First-principles data

## LuY₃S₄Te₂ in P-1, P-1 order with 36% unlike pairs
PET-OMAD-S+D3(BJ) (machine-learned potential) results
heat of formation: -1.88 eV per atom

## Sb8SeS5 in C2/m
vdW-DF-C09 results
remark: doubtful: it includes the strain energy of another functional's geometry
heat of formation: -0.26 eV per atom

## C18H16N2O4 in P-1
r2SCAN+D3(BJ) results
heat of formation: -0.24 eV per atom

## C₁₀H₁₂As₂ in P-1
r2SCAN+D3(BJ) results
heat of formation: 0.01 eV per atom

## AlV₂ in I4/mmm
GGA-PBEsol results
heat of formation: -0.18 eV per atom

## InZn₂Gd₂ in P4/mbm
MACE-MPA-0 (machine-learned potential) results
heat of formation: -0.43 eV per atom

## IrRuMoO₆ in P-3m1, P-3m1 order with 33% unlike pairs
GGA-PBEsol results
remark: not the ground state
heat of formation: -1.07 eV per atom

## Sn₃Te₂Se in R32
optPBE-vdW results
heat of formation: -0.22 eV per atom